Simulation summary

Q: What does r²SCAN+rVV10 give for the WSe₂(0001) [P6₃/mmc]/CuAlO₂(011̄2) [R3̄m] interface?
A: The ideal work of separation is 0.46 J m-2, the shortest interfacial contact distance is 3.07 angstrom and the interface dipole potential step ΔV is -0.11 eV.

Task: estimate the r2SCAN meta-GGA result for Ta in contact with 3C-SiC(110).
Answer: specific interfacial energy 1.77 J m-2